First-principles data

amorphous In-Zn mixed oxide with a molar In-to-Zn ratio of 5:1, 12 O atoms (those within 4 Å of the defect) at interstitial H (charge -1; as H on metal; nearest metals In at 1.9 Å, In at 2.0 Å, In at 2.2 Å, In at 3.2 Å and Zn at 3.3 Å); DFT (r2SCAN) (remark: not checked against measurements; a learned potential made the glass; usually not the lowest form at this charge; without the cell's charged background, about 0.2 eV higher per unit of positive charge); mean O 1s binding energy shift in the initial-state approximation, relative to the same atoms without the defect: -0.24 eV
CoSi2 (Fm-3m, #225), vacant Co site; RPBE + defect scattering theory (remark: not checked against measurements); specific residual resistivity (dilute limit): 11.5 μΩ cm per at.%
Ge-substituted rutile TiO2 (1 Ge_Ti per 8-f.u. cell), coherent (101) epilayer on SnO2 substrate, SG P1, ideal rutile crystal axes, single domain, 0 K, const. strain; DFT (LDA) (remark: the same calculation in r2SCAN+rVV10 missed its lab check; the cell is polar, so this may be a frozen ferroelectric's response; undoped rutile TiO2 comes out much too soft); effective dielectric constant perpendicular to the film plane over a ±1 MV/cm field range: 71.3; P_ind normal to the film (E = 1 MV/cm, stiffer sense): 6.10 μC/cm²; stored energy density U (E = 1 MV/cm, out of plane, stiffer polarity): 3.02 J/cm³
SiO2(101) (α-cristobalite, 4.9 NH2/nm²), band of the rock of CH3 bonded to C (the 2nd highest in wavenumber of 4 such; 3 modes per cell) at the reacting site after the step N-H* + Hf(NEtMe)4 → N-Hf(NEtMe)3* + HNEtMe, cell area 1.6 nm²; rev-vdW-DF2 (remark: not checked against measurements; one of several forms of this termination; the product may have lower forms); IR intensity per cell with the field normal to the surface: 11 km/mol
Cu (Fm-3m, #225), atomic chlorine adsorbed on the (111) surface, Cl adsorbed in a threefold fcc hollow at the close-packed B step (triangular microfacet), coordinated to 2 edge and 1 terrace Cu, one adsorbate every 7.6 Å along the step, unreconstructed stepped (332) with 11.7 Å wide terraces; RPBE on rescaled PBEsol geometries (remark: not checked against measurements); ΔE vs. lowest-energy terrace site: -0.27 eV
InGaZnO4 in the amorphous state, O atom (bonded to 2 Ga and 1 Zn; 2.82 Å from the defect) at interstitial H (charge -1; as a hydroxyl; nearest metals Zn at 2.4 Å, Ga at 2.5 Å, Ga at 2.7 Å, Zn at 2.9 Å and Zn at 2.9 Å); LAK on r²SCAN geometries (remark: such values missed their lab check; a learned potential made the glass; it may ionize in a larger cell; metals trap two of the electrons, and in HSE06 such forms are almost never as stable as charge +1); ¹⁷O QCC (C_Q): 3.82 MHz
Si(100)-(2×1) with 0.5 ML OH and 0.5 ML H (one of each on every dimer, OH all on one side of the row), band of the rock of CH3 bonded to C (mixed with the rock of CH3 bonded to N; C-C stretch of CH3 bonded to C; the highest in wavenumber of 3 such; 4 modes per cell) at the reacting site after the step O-H* + Hf(NEtMe)4 → O-Hf(NEtMe)3* + HNEtMe, cell area 1.2 nm²; r²SCAN+rVV10 (remark: the product may have lower forms); lowest harmonic normal-mode frequency within the band: 1075 1/cm; harmonic wave number of the uppermost mode in the band: 1106 1/cm; vibrational wavenumber (harmonic, probing field normal to the surface): 1094 1/cm; ν̃_harm for in-plane polarised light: 1087 1/cm
gaseous GeH(NH2)2⁻, singlet, anion of: diamidohydridogermanium; ωB97X-D3(BJ); energy of zero-point vibrations: 1.554 eV; lowest harmonic frequency: 207 1/cm; max. harmonic vib. freq.: 3585 1/cm
clean anatase TiO2 (101) slab, reaction Ti* + 4 CH3OH(g) → Ti vacancy holding 4 H + Ti(OCH3)4(g) at a top Ti atom (originally bonded to 5 O), 1.55 nm² surface cell; RPBE//r²SCAN+rVV10 (remark: r2SCAN+rVV10 missed its lab check on which materials etch); overall reaction energy per atom removed: -0.32 eV
the gas-phase reaction GeMe3(StBu) → GeMe3(SH) + Me2C=CH2; ωB97M(2)//PBE0-D3(BJ) (remark: not checked against measurements); reaction enthalpy ΔHr at T = 298 K: 70.6 kJ/mol
Ni3La7 (P63mc, #186), cell and coordinates from the r²SCAN meta-GGA; DFT (r2SCAN); ⟨vF⟩: 2.12 ×10⁵ m/s
Ti5Si3 (P63/mcm, #193), vacancy-mediated Ti self-diffusion jump, Ti(6g) → equivalent site, jump length 3.22 Å, fractional displacement (-0.25, 0.25, 0); PBEsol + a wind-force scattering model (remark: the same calculation in r2SCAN missed its lab check; may be far off, as the crystal has few carriers; not relaxed in its magnetic state; its sign is often wrong in transition metals); K (= Z*w·ρ, j ∥ jump direction, negative along the electron flow): 501 μΩ·cm
amorphous In2O3, O atom (bonded to 3 In; 3.61 Å from the defect) at interstitial H (charge -1; as a hydroxyl; nearest metals In at 2.7 Å, In at 2.8 Å, In at 2.9 Å, In at 3.0 Å and In at 3.1 Å); DFT (r2SCAN) (remark: such values missed their lab check; a learned potential made the glass; it may ionize in a larger cell; metals trap two of the electrons, and in HSE06 such forms are almost never as stable as charge +1); ¹⁷O QCC (C_Q): 5.00 MHz; EFG asymmetry parameter η: 0.24
Zr(NMe2)4 adsorbed on β-Si3N4(0001) with 6.0 F and 6.0 NH per nm², molecularly adsorbed at 0.67 per nm²; r²SCAN+rVV10 (remark: not checked against measurements; at best metastable, as a reacted form is lower in r2SCAN+rVV10); E_slab+ads − E_slab − E_ads,free: -0.77 eV
amorphous 4:2:3 indium-gallium-zinc oxide, O atom (neighbours Ga at 1.87 Å (which has 4 O), Ga at 1.90 Å (4 O), Zn at 2.10 Å (4 O), In at 2.38 Å (5 O); 2.35 Å from the defect) at interstitial H (charge -1; as H on metal; nearest metals In at 1.9 Å, In at 1.9 Å, Ga at 2.8 Å, Ga at 2.9 Å and In at 3.2 Å); HSE06 ΔSCF on r²SCAN geometries (remark: not checked against measurements; a learned potential made the glass; usually not the lowest form at this charge; without the cell's charged background, about 0.2 eV higher per unit of positive charge); EB(O 1s) − ⟨EB(O 1s, defect-free film)⟩: 0.21 eV
Zn2SiO4 in the amorphous state, reaction Si-O + HF → Si-F + H-O of one molecule with one Si-O bond, attack on Si with 4 O ligands, at one bond of length 1.64 Å selected for a low TS, leaving O attached to 1 Si and 2 Zn at 108° and 125° relative to the bond; r²SCAN+rVV10 (remark: a learned potential made the glass); calculated Γ-point band gap of the cell before the molecule is introduced: 2.72 eV; calculated Γ–Γ gap of the periodic cell in the product configuration: 2.76 eV
asymmetric 71° grain boundary (0 -1 1)/(2 -3 1) in δ-Ni2Si; DFT (r2SCAN); ΔV/A: 0.10 Å; shortest silicon-silicon distance: 2.49 Å; nearest-neighbour Si–Ni spacing (minimum): 2.20 Å; shortest nickel-nickel distance: 2.41 Å
CH3NH2* → CH3* + NH2* on Al-terminated RuAl(100); harmonic transition-state theory on r²SCAN+rVV10//rev-vdW-DF2 (remark: the same calculation in rev-vdW-DF2 missed its lab check on barriers; the program warned about an electronic state); log10 of the forward rate constant in s⁻¹ at 200 °C: -5.6; log10 of the forward rate constant in s⁻¹ at 300 °C: -2.2; log10 of the forward rate constant in s⁻¹ at 400 °C: 0.2
Ta,N-codoped polar orthorhombic Hf0.5Zr0.5O2 (Pca2₁) with Ta on 6.25% of cation sites and N on 3.12% of anion sites, zero stress, single Hf15Zr15Ta2O62N2 SQS, single domain, axis 1 ∥ long axis, axis 3 ∥ P (fluorite reference); DFT (r2SCAN) (remark: not checked against measurements); elastic modulus C11: 365 GPa; elastic modulus C22: 407 GPa; elastic modulus C33: 403 GPa; elastic modulus C23: 133 GPa; elastic modulus C13: 105 GPa; elastic modulus C12: 138 GPa
gas-phase negative-ion formation process SnS + e⁻ → S + Sn⁻; B2GP-PLYP-D3(BJ)//ωB97X-D3(BJ) (remark: not checked against measurements); minimum energy thermochemically required for the reaction at 0 K: 3.75 eV
bare Ge(100) p(2×2) surface with tilted dimers, intact adsorbed acetic acid, coverage = 0.78/nm2; r²SCAN on r²SCAN+rVV10 geometries; ΔE_vac relative to the adsorbate-free surface: -0.80 eV
anatase TiO2 supercell of 8 formula units with 1 Y and 1 P substituting for Ti, lowest in energy of the configurations sampled, Cm structure relaxed to zero stress, undistorted anatase axes a ≤ b; DFT (PBEsol) (remark: not checked against measurements; the anatase cell is partly reconstructed; includes local shifts around the defects); average polar shift of Ti in the a direction: 0.000 Å; site-averaged Ti polar displacement δb: 0.240 Å; mean Ti polar displacement ⟨uc⟩: 0.103 Å; ionic polarisation using formal charges: 6.2 μC/cm²
Ga2O3 in the amorphous state, O atom (neighbours Ga at 1.85 Å (which has 4 O), Ga at 1.88 Å (4 O), Ga at 1.92 Å (4 O); 2.38 Å from the defect) at an O vacancy (charge +2; the missing O was bonded to 3 Ga; nearest metals Ga at 2.4 Å, Ga at 2.4 Å, Ga at 3.0 Å, Ga at 3.2 Å and Ga at 3.5 Å); HSE06 on r²SCAN geometries (remark: such values missed their lab check; a learned potential made the glass; includes a lasting rearrangement of the glass); ¹⁷O QCC (C_Q): 5.14 MHz; EFG asymmetry parameter η: 0.57
the gas-phase reaction Ru(EtCp)(dmpd) → Ru(dmpd) + EtCp, dmpd: 2,4-dimethylpentadienyl; CCSD(T)//PBE0-D3(BJ) (remark: not checked against measurements); reaction enthalpy ΔrH at T = 298 K: 540.9 kJ/mol